rutile GeO2(110) fluorinated to 5.6 bridging and 5.6 terminal F atoms nm⁻², surface O atom (bonded to 3 Ge; 3.7 Å below the surface's top heavy atom; one of 6 alike); PBEsol ΔSCF on r2SCAN+rVV10 geometries (remark: its lab check passed, but had no case like this); O 1s binding energy (referenced to the vacuum level, calibrated to one measured line) 539.06 eV; O 1s CLS relative to the substrate component -0.14 eV
α-cristobalite SiO2(101) with 2.4 OSiMe3 and 2.4 OH per nm², O atom (bonded to C and Si of the surface; accepting an H bond from O) of reacted atomic O (turned into CH3O (with CH3 from the slab, on Si)), coverage 0.61 per nm²; HSE06 ΔSCF on r2SCAN+rVV10 geometries (remark: its lab check passed, but had no case like this; one of several forms of this termination; other products may be lower); O 1s XPS binding energy referred to the vacuum level of the surface before adsorption and calibrated to a single measured peak 537.33 eV; O 1s CLS relative to the substrate component 0.10 eV
F-terminated monoclinic HfO2(001) (7.6 bridging F/nm²), O atom (bonded to Mo) of intact adsorbed MoO2Cl2, areal coverage of 0.95 per square nanometer; r2SCAN ΔSCF on r2SCAN+rVV10 geometries (remark: its lab check passed, but had no case like this; one of several forms of this termination; the surface is metastable, as it has a lower form; partly dissociated, with a bond stretched by over 18%); O 1s XPS binding energy referred to the vacuum level of the surface before adsorption and calibrated to a single measured peak 537.37 eV; O 1s CLS relative to the substrate component 0.93 eV; initial-state O 1s chemical shift referenced to the substrate signal 1.18 eV; final-state relaxation term in BE(O 1s) − BE(substrate O 1s) -0.25 eV
OH-terminated m-ZrO2(-111) (4.5 bridging OH nm⁻²), surface O atom (bonded to H and Zr, and to Si of the adsorbate; donating an H bond to Cl; 0.5 Å above the adsorbate-free surface's top heavy atom) beside reacted SiMe3Cl (split into C3H9Si (on O) and Cl (on Zr)), areal coverage of 0.75 per square nanometer; PBEsol ΔSCF on r2SCAN+rVV10 geometries (remark: its lab check passed, but had no case like this; other products may be lower); O 1s XPS binding energy referred to the vacuum level of the surface before adsorption and calibrated to a single measured peak 537.15 eV; O 1s CLS relative to the substrate component 2.32 eV
amorphous Al2O3 with 7.2 OH per nm², surface O atom (bonded to 3 Al; accepting an H bond from O; 3.0 Å below the adsorbate-free surface's top heavy atom) beside intact adsorbed BH3, coverage 0.90 per nm²; HSE06 ΔSCF on r2SCAN+rVV10 geometries (remark: its lab check passed, but had no case like this; one small patch, and a learned potential made the glass; the surface is metastable, as it has a lower form; a bond of the surface opens); O 1s XPS binding energy referred to the vacuum level of the surface before adsorption and calibrated to a single measured peak 535.90 eV; O 1s CLS relative to the substrate component -0.09 eV
bare MgO (100) substrate, surface O atom (bonded to C of the adsorbate; 3.5 Å above the adsorbate-free surface's top heavy atom) beside reacted CF2 (split into CO (with O from the slab, on Mg) and 2 × F (on Mg)), areal coverage of 0.71 per square nanometer; r2SCAN ΔSCF on r2SCAN+rVV10 geometries (remark: its lab check passed, but had no case like this; other products may be lower; less sure, as electrons probably drifted into a level that the hole pulls down); O 1s XPS binding energy referred to the vacuum level of the surface before adsorption and calibrated to a single measured peak 538.97 eV; O 1s CLS relative to the substrate component 5.10 eV; final-state relaxation term in BE(O 1s) − BE(substrate O 1s) 0.96 eV
clean surface of InGaZnO4 in the amorphous phase, surface O atom (bonded to Ga, Zn and In, and to Mg of the adsorbate; 1.7 Å below the adsorbate-free surface's top heavy atom) beside intact adsorbed MgCp2, areal coverage of 0.86 per square nanometer; r2SCAN ΔSCF on r2SCAN+rVV10 geometries (remark: its lab check passed, but had no case like this; one small patch, and a learned potential made the glass; partly dissociated, with a bond stretched by over 18%; at best metastable, as a reacted form is lower); O 1s XPS binding energy referred to the vacuum level of the surface before adsorption and calibrated to a single measured peak 536.19 eV; O 1s CLS relative to the substrate component 0.15 eV; initial-state O 1s chemical shift referenced to the substrate signal 0.08 eV; final-state relaxation term in BE(O 1s) − BE(substrate O 1s) 0.07 eV
Ir(111) with a quarter monolayer of O adsorbed at fcc hollows in a (2×2) pattern, O atom (bonded to 3 Ir of the surface) of reacted O3 (split into O2 (on Ir) and O (on Ir)), areal coverage of 0.98 per square nanometer; PBEsol ΔSCF on r2SCAN+rVV10 geometries (remark: other products may be lower); O 1s core-level binding energy (CLBE, Fermi-level reference, aligned to one measured peak) 530.44 eV